Calculated properties

Calculations on CdZnGe$_{2}$O$_{6}$ (R$\bar{3}$) (start: r²SCAN) with G₀W₀@r2SCAN yield a least direct gap by G0W0 from r2SCAN of 4.50 eV and an excess of the least direct gap over the band gap by G0W0 from r2SCAN of 0.21 eV.